Simulation summary

LAK on r2SCAN geometries run on amorphous mixed oxide of indium, gallium and zinc in the atomic proportions 1:1:4, O atom (bonded to 1 Ga and 2 Zn at 1.85 to 1.98 Å), sample 3, generated by quenching, no defect introduced (remark: such values missed their lab check; a learned potential made the glass; the sign means little, as η is near 1) finished: ¹⁷O quadrupolar coupling constant C_Q = 3.20 MHz
LAK on r2SCAN geometries run on amorphous In-Zn oxide (In:Zn = 1:1), O atom (bonded to 4 In; 2.77 Å from the defect) at interstitial H (charge -1; as H on metal; nearest metals In at 1.7 Å, In at 1.9 Å, In at 2.7 Å, In at 2.8 Å and In at 3.4 Å) (remark: such values missed their lab check; a learned potential made the glass; usually not the lowest form at this charge) finished: ¹⁷O quadrupolar coupling constant C_Q = 1.90 MHz
LAK on r2SCAN geometries run on low-density non-crystalline InGaZnO4 (mass density 5.53 g/cm³), O atom (neighbours Zn at 1.95 Å (which has 4 O), Zn at 1.95 Å (4 O), Zn at 2.02 Å (4 O), Zn at 2.04 Å (4 O); 3.45 Å from the defect) at an O vacancy (charge 0; the missing O was bonded to 1 In, 1 Ga and 1 Zn; nearest metals Zn at 1.4 Å, Ga at 1.7 Å, In at 1.9 Å, Zn at 2.8 Å and Zn at 3.4 Å) (remark: such values missed their lab check; a learned potential made the glass) finished: ¹⁷O quadrupolar coupling constant C_Q = 3.00 MHz, EFG asymmetry parameter η = 0.51
HSE06 on r2SCAN geometries run on amorphous mixed oxide of indium, gallium and zinc in the atomic proportions 3:1:1, O atom (bonded to 2 In, 1 Ga and 1 Zn; 3.62 Å from the defect) at interstitial H (charge +1; as a hydroxyl; nearest metals In at 2.4 Å, In at 2.8 Å, Zn at 2.8 Å, In at 2.8 Å and In at 2.9 Å) (remark: such values missed their lab check; a learned potential made the glass; the sign means little, as η is near 1) finished: ¹⁷O quadrupolar coupling constant C_Q = 1.41 MHz
DFT (r2SCAN) run on amorphous In-Ga oxide (In:Ga = 3:1), O atom (bonded to 2 In and 1 Ga; 2.60 Å from the defect) at interstitial H (charge -1; as a hydroxyl; nearest metals In at 2.6 Å, In at 2.6 Å, In at 2.6 Å, In at 2.8 Å and In at 3.1 Å) (remark: such values missed their lab check; a learned potential made the glass; it may ionize in a larger cell; metals trap two of the electrons, and in HSE06 such forms are almost never as stable as charge +1; includes a lasting rearrangement of the glass) finished: ¹⁷O quadrupolar coupling constant C_Q = 5.81 MHz, EFG asymmetry parameter η = 0.22
HSE06 on r2SCAN geometries run on amorphous mixed oxide of indium, gallium and zinc in the atomic proportions 2:3:1, O atom (bonded to 1 In and 2 Ga at 1.82 to 2.18 Å), sample 1, generated by quenching, no defect introduced (remark: such values missed their lab check; a learned potential made the glass) finished: ¹⁷O quadrupolar coupling constant C_Q = 4.85 MHz
LAK on r2SCAN geometries run on amorphous mixed oxide of indium, gallium and zinc in the atomic proportions 4:2:3, O atom (bonded to 3 In at 2.10 to 2.13 Å), sample 1, generated by quenching, no defect introduced (remark: such values missed their lab check; a learned potential made the glass) finished: ¹⁷O quadrupolar coupling constant C_Q = 3.96 MHz
HSE06 on r2SCAN geometries run on amorphous mixed oxide of indium, gallium and zinc in the atomic proportions 2:1:2, O atom (bonded to 1 In, 2 Ga and 1 Zn; to 2 Ga and 1 Zn without the defect; 3.50 Å from the defect) at an O vacancy (charge 0; the missing O was bonded to 1 In, 1 Ga and 1 Zn; nearest metals Zn at 1.7 Å, In at 1.8 Å, Ga at 2.4 Å, Zn at 2.9 Å and In at 3.2 Å) (remark: such values missed their lab check; a learned potential made the glass) finished: ¹⁷O quadrupolar coupling constant C_Q = -2.48 MHz
HSE06 on r2SCAN geometries run on amorphous InGaO_x (In/Ga = 1/2), O atom (bonded to 1 In and 2 Ga at 1.82 to 2.08 Å), sample 2, generated by quenching, no defect introduced (remark: such values missed their lab check; a learned potential made the glass) finished: ¹⁷O quadrupolar coupling constant C_Q = 5.02 MHz
LAK on r2SCAN geometries run on amorphous In-Ga oxide (In:Ga = 2:1), O atom (bonded to 2 In and 2 Ga at 1.86 to 2.44 Å), defect-free, quenched sample 2 (remark: such values missed their lab check; a learned potential made the glass) finished: ¹⁷O quadrupolar coupling constant C_Q = 2.39 MHz
DFT (r2SCAN) run on amorphous In-Ga oxide (In:Ga = 1:5), O atom (bonded to 2 In and 1 Ga at 1.81 to 2.14 Å), defect-free, quenched sample 2 (remark: such values missed their lab check; a learned potential made the glass) finished: ¹⁷O quadrupolar coupling constant C_Q = 5.04 MHz, EFG asymmetry parameter η = 0.74
LAK on r2SCAN geometries run on amorphous In-Ga-Zn oxide (In:Ga:Zn = 1:3:2), O atom (bonded to 2 Ga and 1 Zn; 2.86 Å from the defect) at interstitial H (charge -1; as a hydroxyl; nearest metals Ga at 2.3 Å, Zn at 2.5 Å, Ga at 2.8 Å, Zn at 2.8 Å and Ga at 2.9 Å) (remark: such values missed their lab check; a learned potential made the glass; metals trap two of the electrons, and in HSE06 such forms are almost never as stable as charge +1) finished: ¹⁷O quadrupolar coupling constant C_Q = 4.58 MHz
DFT (r2SCAN) run on amorphous mixed oxide of indium, gallium and zinc in the atomic proportions 5:1:6, O atom (bonded to 1 In and 3 Zn; 3.46 Å from the defect) at an O vacancy holding two H (charge 0; as two H on metals; the missing O was bonded to 2 In and 1 Ga; nearest metals Ga at 1.8 Å, In at 2.1 Å, Zn at 3.0 Å, In at 3.2 Å and Zn at 3.4 Å) (remark: such values missed their lab check; a learned potential made the glass; includes a lasting rearrangement of the glass) finished: ¹⁷O quadrupolar coupling constant C_Q = 1.88 MHz, EFG asymmetry parameter η = 0.89
HSE06 on r2SCAN geometries run on amorphous mixed oxide of indium, gallium and zinc in the atomic proportions 1:1:2, O atom (bonded to 1 In, 1 Ga and 2 Zn; 3.82 Å from the defect) at an O vacancy (charge 0; the missing O was bonded to 1 In and 3 Zn; nearest metals In at 1.6 Å, Zn at 1.8 Å, Zn at 2.3 Å, Zn at 2.4 Å and Ga at 3.6 Å) (remark: such values missed their lab check; a learned potential made the glass) finished: ¹⁷O quadrupolar coupling constant C_Q = 2.17 MHz
HSE06 on r2SCAN geometries run on non-crystalline In2O3, O atom (bonded to 4 In at 2.10 to 2.51 Å), sample 3, generated by quenching, no defect introduced (remark: such values missed their lab check; a learned potential made the glass) finished: ¹⁷O quadrupolar coupling constant C_Q = 3.36 MHz
DFT (r2SCAN) run on amorphous In-Ga-Zn oxide (In:Ga:Zn = 2:1:1), O atom (bonded to 1 In, 1 Ga and 1 Zn; to 2 In, 1 Ga and 1 Zn without the defect; 3.20 Å from the defect) at an O vacancy (charge 0; the missing O was bonded to 3 In and 1 Zn; nearest metals In at 1.8 Å, In at 2.0 Å, Zn at 2.1 Å, In at 2.6 Å and Ga at 3.3 Å) (remark: such values missed their lab check; a learned potential made the glass) finished: ¹⁷O quadrupolar coupling constant C_Q = -3.39 MHz, EFG asymmetry parameter η = 0.17
DFT (r2SCAN) run on amorphous mixed oxide of indium, gallium and zinc in the atomic proportions 4:1:1, O atom (of a hydroxyl; neighbours Ga at 1.96 Å (which has 4 O), In at 2.28 Å (5 O), In at 2.35 Å (5 O); H at 0.972 Å; 0.97 Å from the defect) at interstitial H (charge +1; as a hydroxyl; nearest metals Ga at 2.4 Å, In at 2.7 Å, In at 2.7 Å, Ga at 2.9 Å and Ga at 3.1 Å) (remark: such values missed their lab check; a learned potential made the glass) finished: ¹⁷O quadrupolar coupling constant C_Q = -6.16 MHz, EFG asymmetry parameter η = 0.78
DFT (r2SCAN) run on amorphous InZnO_x (In/Zn = 5/1), O atom (bonded to 3 In and 1 Zn; 2.63 Å from the defect) at an O vacancy holding two H (charge 0; as two H on metals; the missing O was bonded to 3 In; nearest metals In at 2.0 Å, In at 2.1 Å, In at 2.3 Å, In at 2.8 Å and In at 3.3 Å) (remark: such values missed their lab check; a learned potential made the glass) finished: ¹⁷O quadrupolar coupling constant C_Q = 4.80 MHz, EFG asymmetry parameter η = 0.06
r2SCAN with semicore states run on amorphous InZnO_x (In/Zn = 2/1), O atom (bonded to 3 In and 1 Zn at 2.05 to 2.25 Å), sample 2, generated by quenching, no defect introduced (remark: such values missed their lab check; a learned potential made the glass) finished: ¹⁷O quadrupolar coupling constant C_Q = -1.48 MHz
LAK on r2SCAN geometries run on amorphous mixed oxide of indium, gallium and zinc in the atomic proportions 3:1:2, O atom (bonded to 2 In and 1 Ga; to 3 In and 1 Ga without the defect; 3.12 Å from the defect) at an O vacancy (charge 0; the missing O was bonded to 2 In, 1 Ga and 1 Zn; nearest metals In at 1.5 Å, In at 1.7 Å, Ga at 2.3 Å, Zn at 2.9 Å and Ga at 3.4 Å) (remark: such values missed their lab check; a learned potential made the glass; includes a lasting rearrangement of the glass) finished: ¹⁷O quadrupolar coupling constant C_Q = -3.64 MHz
HSE06 on r2SCAN geometries run on amorphous mixed oxide of indium, gallium and zinc in the atomic proportions 10:1:1, O atom (bonded to 4 In at 2.15 to 2.42 Å), sample 3, generated by quenching, no defect introduced (remark: such values missed their lab check; a learned potential made the glass) finished: ¹⁷O quadrupolar coupling constant C_Q = 3.19 MHz
DFT (r2SCAN) run on amorphous mixed oxide of indium, gallium and zinc in the atomic proportions 5:1:3, O atom (bonded to 1 Ga and 2 Zn; 3.51 Å from the defect) at interstitial H (charge +1; as a hydroxyl; nearest metals Ga at 2.4 Å, Zn at 2.5 Å, Zn at 2.6 Å, Zn at 3.1 Å and Ga at 3.2 Å) (remark: such values missed their lab check; a learned potential made the glass; includes a lasting rearrangement of the glass) finished: ¹⁷O quadrupolar coupling constant C_Q = 3.36 MHz, EFG asymmetry parameter η = 0.75
LAK on r2SCAN geometries run on amorphous InGaO_x (In/Ga = 1/1), O atom (bonded to 4 In; 2.99 Å from the defect) at an O vacancy holding one H (charge +1; as H on metal; the missing O was bonded to 3 In and 1 Ga; nearest metals Ga at 1.8 Å, In at 2.3 Å, In at 2.4 Å, Ga at 3.2 Å and In at 3.3 Å) (remark: such values missed their lab check; a learned potential made the glass) finished: ¹⁷O quadrupolar coupling constant C_Q = 4.11 MHz
LAK on r2SCAN geometries run on amorphous mixed oxide of indium, gallium and zinc in the atomic proportions 1:3:6, O atom (bonded to 1 Ga and 3 Zn; 3.03 Å from the defect) at an O vacancy (charge +2; the missing O was bonded to 1 Ga and 3 Zn; nearest metals Zn at 2.0 Å, Zn at 2.5 Å, Zn at 2.7 Å, Ga at 2.8 Å and Ga at 3.1 Å) (remark: such values missed their lab check; a learned potential made the glass; includes a lasting rearrangement of the glass) finished: ¹⁷O quadrupolar coupling constant C_Q = 2.41 MHz